Calculated properties

At the PBEsol level, HgBaS2 (#166) shows a lowest zone-centre optic mode frequency (negative when imaginary) of 58.54 1/cm, a direction-averaged lattice contribution to the thermal conductivity at 300 K of 2.071 W/m-K, a lattice thermal conductivity κ_⊥ (normal to c) at 300 K of 1.740 W/m-K, a c-axis lattice thermal conductivity at 300 K of 2.734 W/m-K and an average lattice thermal conductivity of the isotopically pure crystal at 300 K of 2.078 W/m-K.

At the AM05 level, Mo4W3Nb2 (#164) (remark: doubtful: it includes the strain energy of another functional's geometry) shows a formation enthalpy of -0.07 eV/atom.

According to MACE-MPA-0 (machine-learned potential), AlB3As4 (#160) (at 8 GPa) has a volume per atom of 14.9 Å³ per atom.

According to HISS, Co3Ni (Pm-3m) (at 1.5 GPa) has a magnetization M of 1.62 μB per atom.